Calculations on CdHgO2 (space group P21/c) (2 + 2 superlattice) with r²SCAN+D3(BJ) yield an average distance between Hg and its 2 nearest neighbours of 2.097 angstrom and an average distance between Cd and its 2 nearest neighbours of 2.348 angstrom.
With r²SCAN, we obtain for BaHgO2 (space group R-3m) (remark: doubtful: two programs disagree under PBEsol) an average distance between Hg and its 2 nearest neighbours of 1.983 angstrom.